DFT results

PtPd5As (P4/mmm, #123), Al substituting for As, substitution level 1/4 by GGA-PBEsol -> density of states within about 0.4 eV of the Fermi level 0.887 states/eV per atom
Ti2Nb6GaB7 (Cm, #8), dopants close together by HSE06 -> density of states within about 0.4 eV of the Fermi level 0.231 states/eV per atom
ScPdZn4 (F-43m, #216), neutral Pd vacancy defect, periodic cell with 24 atoms by HSE06 -> density of states within about 0.4 eV of the Fermi level 0.412 states/eV per atom
A15 Ti3Ir, Zn substituting for Ti, 16.7% Zn substitution by TPSS -> density of states within about 0.4 eV of the Fermi level 1.067 states/eV per atom
Hf5BN4 (I4/m, #87) by optB88-vdW -> density of states within about 0.4 eV of the Fermi level 0.253 states/eV per atom
Nb5Ge3 (Fmmm, #69), Be substituting for Ge (10-fold site), substitution level 1/12 by r²SCAN+SOC -> density of states within about 0.4 eV of the Fermi level 0.354 states/eV per atom
Fe3CoPtNi3 (Fmmm, #69) by MS1 -> density of states within about 0.4 eV of the Fermi level 0.622 states/eV per atom, spin polarisation near the Fermi level -47.91 %, largest spin moment on one atom 2.999 μB
Zr3TiN4 (P-1, #2), O substituting for N (next to 1 Ti and 5 Zr), substitution level 1/16 by HSE06 -> density of states within about 0.4 eV of the Fermi level 0.310 states/eV per atom
Pt5AlSn (P4/mmm, #123) by TM -> density of states within about 0.4 eV of the Fermi level 0.505 states/eV per atom
Ba2Cu6P3 (P-62m, #189) by GGA-PBEsol -> density of states within about 0.4 eV of the Fermi level 0.273 states/eV per atom, shear modulus (Hill average) 16.67 GPa, Young's modulus (Hill average) 44.86 GPa, elastic constant C11 57.69 GPa, elastic constant C12 50.07 GPa, elastic constant C13 19.73 GPa
MgTiGa2 (P4/mmm) by HSEsol -> density of states within about 0.4 eV of the Fermi level 0.303 states/eV per atom
ScTe (P6_3/mmc, #194) by r²SCAN -> density of states within about 0.4 eV of the Fermi level 0.654 states/eV per atom
Fe8Co (I4/mmm, #139) by GGA-PBEsol -> density of states within about 0.4 eV of the Fermi level 0.854 states/eV per atom, spin polarisation near the Fermi level 23.52 %, largest spin moment on one atom 2.416 μB
TaW7 (P4/mmm, #123), Zr substituting for Ta, substitution level 1/4 by r²SCAN -> density of states within about 0.4 eV of the Fermi level 0.371 states/eV per atom
Sr4Pt3P (Pmm2, #25), Na substituting for Sr (next to 4 P and 3 Pt), substitution level 1/16 by GAM -> density of states within about 0.4 eV of the Fermi level 0.350 states/eV per atom
PdCuTe4 (P2/m, #10), P substituting for Te (next to 1 Cu and 2 Pd), substitution level 1/32 by GGA-PBEsol (remark: doubtful: this method may have relaxed the cell to another structure than the given one) -> density of states within about 0.4 eV of the Fermi level 0.534 states/eV per atom